Simulation summary

Calculations on ZnCd3Se4 in P-43m with DFT (LDA) (remark: doubtful: it includes the strain energy of another functional's geometry) yield a ΔH_mix relative to ZnSe (F-43m) and CdSe (F-43m) of 7.959 meV/atom. With DFT-r2SCAN, we obtain for Ta2NbAu in P4/mmm a mean density of states in a window of roughly ±0.4 eV centred on E_F of 0.833 states/eV per atom. With DFT-r2SCAN, we obtain for Mg5S3SeTe in Imm2 (at 0.5 GPa) (remark: without LO-TO splitting) an ω_max(Γ) of 385 1/cm. Calculations on CuMnSb in P4/nmm with DFT-PBEsol yield a density of 8.057 g cm⁻³, a mean nearest-neighbour distance of 2.549 angstrom, a lattice constant a of 3.572 angstrom, a length of lattice vector c of 7.760 angstrom and a mean distance d_avg of the 10 nearest atoms from the Cu site of 2.796 angstrom. With DFT-r2SCAN, we obtain for Ga3AlAsSb3 in P3m1 (-3% uniaxial strain along [11-20]) a lattice constant a of 4.251 angstrom, a length of lattice vector c of 14.09 angstrom, a density of 5.197 g cm⁻³, a mean nearest-neighbour distance of 2.564 angstrom, a minimum distance from As to its nearest neighbors of 2.470 angstrom and a largest As–ligand distance in the first coordination shell of 2.573 angstrom. With SevenNet-l3i5 (machine-learned potential), we obtain for YMoN3 in Cmcm a lowest Γ-point phonon frequency excluding acoustic modes (imaginary reported as negative) of 83.11 1/cm. Calculations on Au2Ga2S3Se in C2 with DFT-HSE06 (remark: without LO-TO splitting) yield an ω_max(Γ) of 349 1/cm. Calculations on RbBe2F5 in C2 (+4.5% shear deformation between [010] and [100]) with DFT-r2SCAN yield a mean nearest-neighbour distance of 1.679 angstrom, a minimum distance from F to its nearest neighbors of 1.488 angstrom and a largest F–ligand distance in the first coordination shell of 1.579 angstrom. With DFT (LDA), we obtain for infinite-layer CaCuO2 (ε = +1.5% along [110], all other strain components zero) a mean density of states in a window of roughly ±0.2 eV centred on E_F of 0.176 states/eV per atom, an average Fermi velocity of 6.657 10⁵ m/s, an energy relative to the unstrained structure of 2.777 meV/atom and a longitudinal stress in uniaxial tension (+) or compression (−) of 5.732 GPa. With DFT-r2SCAN, we obtain for ScPtCuZn in F-43m a calculated E_g of 0.0 eV. With DFT-PBEsol, we obtain for Sc2RuNi in P4/mmm a compression modulus of 138 GPa. With MACE-MPA-0 (machine-learned potential), we obtain for Hf4RhIn in P4/mmm (remark: without LO-TO splitting) an ω_max(Γ) of 153 1/cm. With DFT-PBEsol, we obtain for hexagonal BaBr2 (ε_[1-100] = -1.5%, uniaxial) an energy relative to the unstrained structure of 0.740 meV/atom and a longitudinal stress in uniaxial tension (+) or compression (−) of -0.485 GPa. Calculations on Ta3W2Mo in P3m1 with PET-MAD-S 1.6 (machine-learned potential) yield a heat of formation of -0.1 eV/atom. With PET-OMAD-S (machine-learned potential), we obtain for NaRbAu2 in P4/mmm a volume of 27 Å³ per atom. Calculations on LaY5Sc2O12 in P1 with DFT-r2SCAN (remark: doubtful) yield a harmonic mean of the directional hole effective masses of 2.236 m_0. Calculations on InGa7Se6S2 in P3m1 (ε_[11-20] = -1%, uniaxial) with r2SCAN+D3(BJ) yield a volume of 24 Å³ per atom. With DFT-PBEsol, we obtain for Zr3Hf2AlC2 in P3m1 (on the lattice of Zr3Ta2AlC2) a ρ_ab (phonon-limited, 300 K) of 25.42 micro-ohm cm, a phonon contribution to the c-axis resistivity at 300 K of 198.0 micro-ohm cm, an electron-phonon coupling parameter of 0.336 and an electron MFP at 300 K of 7.715 nm. With N12-SX, we obtain for Sb4Se3 in Pnma (P = 0.5 GPa) a calculated E_g of 1.7 eV. Calculations on SnF4 in I-43m with HSE06+D3 (remark: without LO-TO splitting) yield an ω_max(Γ) of 613 1/cm. With WC, we obtain for K4InI3Br2 in C2/m (remark: doubtful: it includes the strain energy of another functional's geometry) a heat of formation of -1.5 eV/atom. With GAM, we obtain for NbAuAl in P-6m2 a mean density of states in a window of roughly ±0.2 eV centred on E_F of 0.738 states/eV per atom, an average Fermi velocity of 2.737 10⁵ m/s, an orientationally averaged unscreened plasma frequency of 3.220 eV, an ω_p (basal plane) of 3.395 eV, a c-axis Drude plasma frequency of 2.838 eV and a ρ × λ (directional average) of 14.75 10⁻¹⁶ Ω m². Calculations on V2Pd3 in I4/mmm with PET-OMat-S (machine-learned potential) yield a lowest Γ-point phonon frequency excluding acoustic modes (imaginary reported as negative) of 86.36 1/cm. Calculations on Ga3Al2BAs6 in P3m1 with DFT-PBEsol yield a lowest Γ-point phonon frequency excluding acoustic modes (imaginary reported as negative) of 40.27 1/cm.